DFT results

Ga5Al3N7P (P3m1); r²SCAN; volume 12 Å³ per atom
Li2Cu2TiS4 (I-42m); PBEsol; formation energy -1.0 eV per atom